Computed values

With PET-OMat-S (machine-learned potential), we obtain for a neutral rhodium-on-titanium antisite (Rh_{Ti}) (site 2 of 2) in AlGaRh2Mn2Ti2 (space group P-4m2) (32-site supercell, all Δμ = 0 relative to the elemental phases) a ΔEf of 1.38 eV.

Calculations on the (0 0 1) face of michenerite (BiPdTe) (slab thickness = 6.6 Å) with optB88-vdW yield a calculated bandgap of 0.31 eV. When bulk BiPdTe (cobaltite type, P213) is measured, the band gap is 0 eV (a metal, no gap).

With PBEsol+DMFT, we obtain for a cobalt-on-iron substitution (Co_{Fe}) in SnMnFe2N (space group P4/mmm) (substitution level 1/12) a max. long-lived d moment (PM state) of 1.756 μ_B and a highest instantaneous on-site magnetic moment of the d electrons of 2.533 μ_B.

Calculations on the NiSrGe2(0 0 1) surface (space group Cmcm) (slab thickness = 6.3 Å) with N12 yield a workfunction of 3.27 eV.

With HSE06, we obtain for a neutral thallium-site vacancy (V_{Tl}) (14-fold site) in FeTl3Cl5 (space group Fmmm) (36-site supercell, all Δμ = 0 relative to the elemental phases) (remark: doubtful: it includes the strain energy of another functional's geometry) a ΔEf of 2.20 eV.

With r²SCAN, we obtain for Cd4Ba2Li4Si3Ge (space group Cm) (remark: doubtful: it includes the strain energy of another functional's geometry) a formation enthalpy of -0.38 eV atom⁻¹.

Calculations on the CuRh5Y6(0 1 0) surface (space group Cmmm) (slab thickness = 21.5 Å) with PBEsol yield an electronic DOS in a window of about ±0.2 eV centered on the Fermi energy of 0.547 states/eV per atom.

With PBEsol, we obtain for Sb substituting for Si (next to 3 Co and 1 Ni) in Hf2CoNiSi2 (space group R3m) (1 in 8) an electronic DOS in a window of about ±0.4 eV centered on the Fermi energy of 0.971 states/eV per atom, a net spin magnetic moment per cell of 0.003 μ_B and a largest local spin magnetic moment μ_spin of 0.000 μ_B.

Calculations on a neutral tellurium-on-tin antisite (Te_{Sn}) in SnMnTl2Te4 (space group I-42m) (32-site supercell, all Δμ = 0 relative to the elemental phases) with r2SCAN+rVV10 (remark: not the ground state) yield a ΔEf of 1.70 eV.

Calculations on the (001) surface of K2CdSnS4 (space group I-42m) (6.7 Å film) with HSE06 yield an ionisation energy of 6.80 eV.

With OFR2, we obtain for ZnSr2GeN (space group P21/m) (remark: doubtful: it includes the strain energy of another functional's geometry) a formation enthalpy of -0.64 eV atom⁻¹.

Calculations on the GaIn2Sc2N5(1 0 0) surface (space group C2/m) (slab thickness = 9.2 Å) with r²SCAN yield a mean nearest-neighbour distance of 2.122 Å, a vertical distance between the film's topmost and bottommost nuclei of 8.201 Å and a separation of the closest pair of atoms of 1.884 Å.

With r²SCAN, we obtain for a neutral antimony-on-calcium antisite (Sb_{Ca}) in Ni3RhCa2Sb4 (space group P-4m2) (30 atoms/cell) an average outward relaxation of the first-neighbor shell around the defect of -0.015 Å and a greatest distance moved by any host atom of 0.181 Å.

With r²SCAN, we obtain for BiNa2Rb (space group Pmmn) (remark: doubtful: the gap is so narrow that the bands may be inverted) a hole conductivity effective mass (directional harmonic mean) of 0.157 m₀.

Calculations on SnTiSe4 (space group P2/c) with HSE06+D3 yield a unit-cell edge length a of 6.261 Å, a b lattice parameter of 7.479 Å, a unit-cell parameter c of 6.352 Å, a density ρ of 5.386 g/cm3, a mean nearest-neighbour distance of 2.565 Å and a β (conventional cell) of 90.69 degrees.

Calculations on a neutral N vacancy in Ti4AuSbN2 (space group P-6m2) (32-atom cell) with PBEsol yield an electronic DOS in a window of about ±0.4 eV centered on the Fermi energy of 0.713 states/eV per atom.